Formula; Space group; Method; Remark; Result
Mg2ZnO3; I4/mmm, no. 139; AM05; -; calculated electronic band gap 2.41 eV
InGaAl3Sb5; R3m, no. 160; PET-MAD-S 1.6 (machine-learned potential); without LO-TO splitting; highest Γ-point phonon frequency 319 cm⁻¹
Ga2AsN; Cm; DFT-PBEsol; -; average volume per atom 16.1 A^3/atom
VAg4; C2/m, no. 12; PBEsol+DMFT; -; "largest paramagnetic-state d-shell local moment at long times 3.306 μ_B; highest instantaneous on-site magnetic moment of the d electrons 3.496 μ_B"